Computed values

1. Si, Hᵢ–Pd_Si, charge 0, spin 1/2, about C1 symmetry, nucleus: Si with 4 Si at 2.35 to 2.37 Å, 5.89 Å from the atom with the most spin: hybrid DFT (HSE06) (remark: the isotropic part lacks core polarization) isotropic part of the ²⁹Si hyperfine tensor -20.1 MHz, A_dip(²⁹Si) (A∥ = A_iso + 2A_dip) -3.59 MHz
2. gaseous IrOBr⁺, doublet, cation of: bromooxoiridium: ωB97X-D3(BJ) Ir–O distance 1.625 Å, Ir–Br distance 2.243 Å, angle between the Ir–Br and Ir–O bonds 138 deg
3. amorphous mixed oxide of indium, gallium and zinc in the atomic proportions 2:1:2, O atom (bonded to 1 In, 1 Ga and 2 Zn; 3.89 Å from the defect) at an O vacancy (charge 0; the missing O was bonded to 2 Ga and 1 Zn; nearest metals Ga at 1.4 Å, Ga at 1.7 Å, Zn at 2.0 Å, Zn at 3.0 Å and In at 3.2 Å): DFT (r2SCAN) (remark: such values missed their lab check; a learned potential made the glass) nuclear quadrupole coupling constant C_Q of ¹⁷O 3.52 MHz, asymmetry parameter of the nuclear quadrupole interaction 0.72
4. RuO4 adsorbed on Ir(111), with a quarter layer of O in fcc hollows (2×2), coverage 0.98 per nm², intact: r2SCAN+rVV10 (remark: a bond of the surface opens) shortest O_ads–Ir_surf bond distance 1.96 Å, largest-magnitude change in Ru-O bond length on adsorption (signed) 0.155 Å